DFT results

compound	theory	remark	permeation barrier across the sheet, referenced to the landing site [eV]
one Sb atom on suspended single-layer 1H-MoS2 with two adjacent S2 double vacancies, each an empty column	r2SCAN+rVV10	not checked against measurements; leaving the opening costs more	2.66